Simulation summary

When the reaction Mo((CH3)3CNH)((CH3)3CN)(NH2)* → Mo((CH3)3CNH2)((CH3)3CN)(NH)* on Mo/N-terminated β-Mo2N(001) is calculated with harmonic transition-state theory on optB88-vdW//rev-vdW-DF2 (remark: the same calculation in rev-vdW-DF2 missed its lab check on barriers), the lg(k_rev/s⁻¹) at 300 °C is 8.0. When the step in which adsorbed cyclo[CH(SiH)CHCHCHCH] gives up H to the mixed Ni/Si-terminated NiSi(010) surface (axes b < a < c), leaving cyclo[CH(Si)CHCHCHCH]* is calculated with harmonic transition-state theory on r2SCAN+rVV10//rev-vdW-DF2 (remark: the same calculation in rev-vdW-DF2 missed its lab check on barriers), the log₁₀(k_−1/s⁻¹), reverse step, per site with θ = 1 for each reacting adsorbate, T = 300 °C is 7.2. We ran harmonic transition-state theory on r2SCAN+rVV10//rev-vdW-DF2 on surface reaction SiH3CH3* → CH3* + SiH3* over Si-terminated C54-phase TiSi2(111) pre-covered by 4.4 adsorbed CH3CH(CH3)O per square nanometre (1.36 nm² cell) (remark: the same calculation in rev-vdW-DF2 missed its lab check on clean surfaces' barriers; the surface itself rearranges; the layer rearranges into a higher form than its reference, and a lower one may exist; an adsorbed state may be short-lived; the layer has a lower arrangement that the search missed; counts from the reactant's rearranged layer; the top may be too high, as its layer is in a higher form than the reactant's; the search may have missed a lower arrangement of the layer) and found that its log₁₀(k_−1/s⁻¹), reverse step, per site with θ = 1 for each reacting adsorbate, T = 300 °C is 2.3. We ran harmonic transition-state theory on RPBE//rev-vdW-DF2 on bond scission in SiHCl3* yielding SiHCl2* + Cl* on Si-terminated TaSi2(10-12) after adsorption of an additional 11.8 Si atoms nm⁻² (1.53 nm² cell) and found that its log₁₀(k_−1/s⁻¹), reverse step, per site with θ = 1 for each reacting adsorbate, T = 300 °C is -6.9 and its log10 γ at 300 °C, γ = reaction probability per gas-surface collision is -15.4. When the reaction SiH2I2* → SiH2I* + I* on Si-terminated NbSi2(10-12) precovered with 16.9 Nb per nm² (1.53 nm² cell) is calculated with harmonic transition-state theory on r2SCAN+rVV10//rev-vdW-DF2 (remark: the same calculation in rev-vdW-DF2 missed its lab check on clean surfaces' barriers; the surface itself rearranges; the layer rearranges into a lower form than its reference; an adsorbed state may be short-lived; the layer has a lower arrangement that the search missed; the layer is metastable; no saddle, as the path falls straight to the products; may be too fast, as any rise to the separated fragments isn't counted; a reactant or product has no intact minimum; further bonds break past the saddle), the log₁₀(k_−1/s⁻¹), reverse step, per site with θ = 1 for each reacting adsorbate, T = 300 °C is -22.0. We ran harmonic transition-state theory on r2SCAN+rVV10//rev-vdW-DF2 on the reaction SiHCl3* → SiHCl2* + Cl* on Si-terminated PtSi(011) (axes b < a < c) precovered with 5.1 F per nm² (1.58 nm² cell) (remark: the same calculation in rev-vdW-DF2 missed its lab check on clean surfaces' barriers; the surface itself rearranges; the layer rearranges into a higher form than its reference, and a lower one may exist) and found that its log₁₀(k_−1/s⁻¹), reverse step, per site with θ = 1 for each reacting adsorbate, T = 300 °C is -2.5. We ran harmonic transition-state theory on optB88-vdW//rev-vdW-DF2 on the reaction Ru(C6H6)(chd)* → Ru(cyclo[CCHCHCHCHCH])(chd)* + H* on Ru(0001) (chd: 1,3-cyclohexadiene) (remark: the same calculation in rev-vdW-DF2 missed its lab check on barriers; an adsorbate's ring lies on the surface, and has nearly left its metal) and found that its log₁₀(k_−1/s⁻¹), reverse step, per site with θ = 1 for each reacting adsorbate, T = 300 °C is -14.0. When the splitting of CH3C(CH2)N* into CH3CN* and CH2* on the silicon-terminated (111) face of CoSi2 already carrying 5.4 adsorbed nitrogen atoms per square nanometer (1.12 nm² cell) is calculated with harmonic transition-state theory on optB88-vdW//rev-vdW-DF2 (remark: the same calculation in rev-vdW-DF2 missed its lab check on clean surfaces' barriers; the surface itself rearranges; the layer rearranges into a lower form than its reference; the layer has a lower arrangement that the search missed; the barrier may be too high, as the path starts above the reactants' lowest state; may include a further rebuilding of the surface; the layer is metastable), the log₁₀(k_−1/s⁻¹), reverse step, per site with θ = 1 for each reacting adsorbate, T = 300 °C is 2.1. We ran harmonic transition-state theory on optB88-vdW//rev-vdW-DF2 on the reaction RhCp(CO)2* → Rh(CO)2* + (Cp)* on Rh(111) (remark: the same calculation in rev-vdW-DF2 missed its lab check on barriers; a ligand is bound by another atom than usual; it probably has a faster way to split; DFT didn't follow the whole path) and found that its log₁₀(k_−1/s⁻¹), reverse step, per site with θ = 1 for each reacting adsorbate, T = 300 °C is 3.9. When the reaction Pt(MeCp)(CH3)3* → Pt(MeCp)(CH2)(CH3)2* + H* on Pt(111) is calculated with harmonic transition-state theory on rev-vdW-DF2 (remark: this method missed its lab check on barriers; an adsorbate's ring lies on the surface, and has nearly left its metal), the log₁₀(k_−1/s⁻¹), reverse step, per site with θ = 1 for each reacting adsorbate, T = 300 °C is -6.9. When the reaction Si2H6* → 2 SiH3* on Co/Si-terminated CoSi(100) precovered with 1.9 (EtCp) per nm² (1.56 nm² cell) is calculated with harmonic transition-state theory on rev-vdW-DF2 (remark: this method missed its lab check on clean surfaces' barriers; the barrier may be too high, as the path starts above the reactants' lowest state; a lower path, on which other bonds change too, may exist), the log₁₀(k_−1/s⁻¹), reverse step, per site with θ = 1 for each reacting adsorbate, T = 300 °C is -1.5 and the log10(reaction probability per collision from the gas) at 300 °C, site blocking by the layer ignored is 0.0. We ran harmonic transition-state theory on optB88-vdW//rev-vdW-DF2 on the reaction Mo(CH2CHCH2)Cp(CO)2* → MoCp(CO)2* + CH2CHCH2* on Mo(321) (remark: the same calculation in rev-vdW-DF2 missed its lab check on barriers; DFT didn't follow the whole path) and found that its log₁₀(k_−1/s⁻¹), reverse step, per site with θ = 1 for each reacting adsorbate, T = 300 °C is -3.3. We ran harmonic transition-state theory on RPBE//rev-vdW-DF2 on the reaction NH* → H* + N* on Al/Co-terminated CoAl(110) precovered with 6.6 Al(CH3) per nm² (0.91 nm² cell) (remark: the barrier may be too high, as the path starts above the reactants' lowest state; the layer rearranges into a higher form than its reference, and a lower one may exist) and found that its log₁₀(k_−1/s⁻¹), reverse step, per site with θ = 1 for each reacting adsorbate, T = 300 °C is -1.1. When the reaction CCHCHCHCC* → CCHCHCHC* + C* on Si-terminated TiSi(210) (axes b < c < a) is calculated with harmonic transition-state theory on r2SCAN+rVV10//rev-vdW-DF2 (remark: the same calculation in rev-vdW-DF2 missed its lab check on barriers; the surface itself rearranges), the log₁₀(k_−1/s⁻¹), reverse step, per site with θ = 1 for each reacting adsorbate, T = 300 °C is 8.3. We ran harmonic transition-state theory on r2SCAN+rVV10//rev-vdW-DF2 on N₂H₄* → 2 NH₂* on Cp-precovered Ir(111) (1.9 Cp/nm²) (slab cell with a surface area of 1.61 nm²) (remark: the same calculation in rev-vdW-DF2 missed its lab check on clean surfaces' barriers; the layer rearranges into a lower form than its reference; the layer has a lower arrangement that the search missed) and found that its log₁₀(k_−1/s⁻¹), reverse step, per site with θ = 1 for each reacting adsorbate, T = 300 °C is 0.4. When the reaction Si2H6* → 2 SiH3* on Si-terminated IrSi(011) (axes b < a < c) precovered with 5.1 F per nm² (1.57 nm² cell) is calculated with harmonic transition-state theory on RPBE//rev-vdW-DF2 (remark: only an estimate, as no saddle converged; further bonds break past the saddle), the log₁₀(k_−1/s⁻¹), reverse step, per site with θ = 1 for each reacting adsorbate, T = 300 °C is -9.7. When the reaction IrF* → Ir* + F* on Al/Ir-terminated IrAl(110) precovered with 15.6 Al per nm² (1.02 nm² cell) is calculated with harmonic transition-state theory on optB88-vdW//rev-vdW-DF2 (remark: the same calculation in rev-vdW-DF2 missed its lab check on clean surfaces' barriers; the surface itself rearranges; no saddle, as the path falls straight to the products), the log₁₀(k_−1/s⁻¹), reverse step, per site with θ = 1 for each reacting adsorbate, T = 300 °C is 3.3. When the reaction Rh(CH2CHCH2)* → Rh* + CH2CHCH2* on Al/Rh-terminated RhAl(110) precovered with 3.0 Cl per nm² (1.01 nm² cell) is calculated with harmonic transition-state theory on r2SCAN+rVV10//rev-vdW-DF2 (remark: the same calculation in rev-vdW-DF2 missed its lab check on clean surfaces' barriers; DFT didn't follow the whole path), the log₁₀(k_−1/s⁻¹), reverse step, per site with θ = 1 for each reacting adsorbate, T = 300 °C is 4.6. We ran harmonic transition-state theory on optB88-vdW//rev-vdW-DF2 on SiBr2I2* → SiBrI2* + Br* on Si-terminated HfSi(210) (b < c < a) (remark: the same calculation in rev-vdW-DF2 missed its lab check on barriers; it probably has a faster way to split) and found that its log₁₀(k_−1/s⁻¹), reverse step, per site with θ = 1 for each reacting adsorbate, T = 300 °C is 6.8 and its log10 γ at 300 °C, γ = reaction probability per gas-surface collision is 0.0. We ran harmonic transition-state theory on optB88-vdW//rev-vdW-DF2 on the surface reaction Al(CH3)2ClI* → Al(CH3)2I* + Cl* over θ-CuAl2(101) (Al/Cu termination) (remark: the same calculation in rev-vdW-DF2 missed its lab check on barriers; an adsorbate has partly split) and found that its log₁₀(k_−1/s⁻¹), reverse step, per site with θ = 1 for each reacting adsorbate, T = 300 °C is 8.3. When the reaction MoF3* → MoF2* + F* on Si-terminated hexagonal MoSi2(10-11) is calculated with harmonic transition-state theory on r2SCAN+rVV10//rev-vdW-DF2 (remark: the same calculation in rev-vdW-DF2 missed its lab check on barriers; the saddle has no imaginary mode on a rigid slab; the path may not begin at the reactant's pose), the log₁₀(k_−1/s⁻¹), reverse step, per site with θ = 1 for each reacting adsorbate, T = 300 °C is 7.2. When the reaction Al(CH3CH(CH2)CH3)2* → Al(CH3CH(CH2)CH3)* + CH3CH(CH2)CH3* on Al-terminated D023-ZrAl3(110) is calculated with harmonic transition-state theory on RPBE//rev-vdW-DF2 (remark: no saddle, as the path falls straight to the products), the log₁₀(k_−1/s⁻¹), reverse step, per site with θ = 1 for each reacting adsorbate, T = 300 °C is 9.4. We ran harmonic transition-state theory on optB88-vdW//rev-vdW-DF2 on the reaction WO2Cl2* + Si* → WO2Cl* + SiCl* on Si-terminated tetragonal WSi2(112) precovered with 12.9 O per nm² (1.24 nm² cell) (remark: the same calculation in rev-vdW-DF2 missed its lab check on clean surfaces' barriers; the surface itself rearranges; the layer rearranges into a higher form than its reference, and a lower one may exist; an adsorbed state may be short-lived; the barrier may be far too high, as the path may not begin at the reactant's lowest pose; may include a further rebuilding of the surface; only an estimate, as no saddle converged) and found that its log₁₀(k_−1/s⁻¹), reverse step, per site with θ = 1 for each reacting adsorbate, T = 300 °C is -25.1. We ran harmonic transition-state theory on RPBE//rev-vdW-DF2 on the reaction Ni(tmeda)(C2H5)Cl* + H* → Ni(tmeda)Cl* + C2H6* on Al-terminated NiAl(100) (tmeda: tetramethylethylenediamine) (remark: an earlier saddle may be higher) and found that its log₁₀(k_−1/s⁻¹), reverse step, per site with θ = 1 for each reacting adsorbate, T = 300 °C is -8.3. We ran harmonic transition-state theory on RPBE//rev-vdW-DF2 on the surface reaction Ta(NH)I4(a) → Ta(NH)I3(a) + I(a) on the N termination of ε-TaN(10-11) (remark: a pose with a barely broken bond is lower) and found that its log₁₀(k_−1/s⁻¹), reverse step, per site with θ = 1 for each reacting adsorbate, T = 300 °C is 5.6. When the surface reaction AlH(ads) → Al(ads) + H(ads) on Al/Ru-terminated RuAl(110) is calculated with harmonic transition-state theory on RPBE//rev-vdW-DF2, the log₁₀(k_−1/s⁻¹), reverse step, per site with θ = 1 for each reacting adsorbate, T = 300 °C is 11.5. When the reaction Si3H8* → SiH3SiH2* + SiH3* on Ni-terminated δ-Ni2Si(100) (axes b < a < c) precovered with 5.7 CO per nm² (1.05 nm² cell) is calculated with harmonic transition-state theory on r2SCAN+rVV10//rev-vdW-DF2 (remark: the same calculation in rev-vdW-DF2 missed its lab check on clean surfaces' barriers; the layer rearranges into a higher form than its reference, and a lower one may exist; the barrier may be too high, as the path starts above the reactants' lowest state), the log₁₀(k_−1/s⁻¹), reverse step, per site with θ = 1 for each reacting adsorbate, T = 300 °C is -8.5. We ran harmonic transition-state theory on rev-vdW-DF2 on the reaction SiH4* → SiH3* + H* on Si-terminated MnP-type RhSi(011) (axes b < a < c) precovered with 4.4 PF3 per nm² (1.58 nm² cell) (remark: this method missed its lab check on clean surfaces' barriers; no saddle was found on the path) and found that its log₁₀(k_−1/s⁻¹), reverse step, per site with θ = 1 for each reacting adsorbate, T = 300 °C is 10.1.